## Ni(PF₃)₂ adspecies on the Al termination of Ni₂Al₃(101̄1)
rev-vdW-DF2 results
shortest Ni–Al bond length between adsorbate and surface: 2.41 Å
r(Ni–P) within the adsorbate: 2.07 Å
maximum F–P bond distance in the adsorbate: 1.60 Å